DFT results

the clean Cu(111) surface after uptake of 1.5 Br atoms/nm² (0.66 nm² supercell) was studied in r²SCAN+rVV10, where its mean Bader charge before modification of surface Cu bonded to 1 Br of the added atoms equals -0.03 e, its q_Cu from Bader analysis, averaged over surface Cu with 1 bonded added Br, after modification equals 0.10 e, its mean d(Cu–Cu) of intact back bonds, pre-modification, surface Cu receiving 1 added Br equals 2.513 Å and its mean bond distance from surface Cu carrying 1 added Br to its back-bonded Cu neighbors, intact bonds, after modification equals 2.537 Å.
monoclinic HfO2 (-111), hydroxylated to 2.3 terminal and 2.3 bridging OH per nm², with 1.5 HCl adsorbed per nm² (1.31 nm² supercell) was studied in r²SCAN+rVV10, where its mean Bader charge before modification of surface Hf bonded to 1 Cl of the added atoms equals 2.72 e, its q_Hf from Bader analysis, averaged over surface Hf with 1 bonded added Cl, after modification equals 2.71 e, its d_bb(Hf–O), mean over intact back bonds, before modification, surface Hf bonded to 1 added Cl equals 2.144 Å and its final mean length of surviving Hf–O back bonds at surface Hf coordinated by 1 added Cl equals 2.149 Å.